C1 La3 Tl1 [Pm-3m]; r2SCAN; mean Bader basin volume V_Bader of La 25.7 Å3; mean Bader basin volume V_Bader of Tl 48.7 Å3; mean Bader basin volume V_Bader of C 18.3 Å3